Calculated properties

Mg2ZnCl6 (space group C2/m, No. 12) by PET-OMAD-S+D3(BJ) (machine-learned potential) → atomic volume 21 Å³/atom
Al2AsP (space group P-4m2, No. 115) by GW (G₀W₀@PBE) → calculated band gap E_g 2.0 eV